Task: estimate the PBEsol result for PdNiSi4 in R-3m.
Answer: ΔEf -0.3 eV/atom

Task: estimate the vdW-DF3-opt1 result for B3N2P in I-4m2.
Answer: ΔEf -0.7 eV/atom

Q: What does rev-vdW-DF2 give for Ca3W2N6 in I4/mmm?
A: The ΔEf is -1.2 eV/atom.

Q: What does PET-OMat-S (machine-learned potential) give for GdAgGa2Al in I-4m2?
A: The ΔEf is -0.5 eV/atom.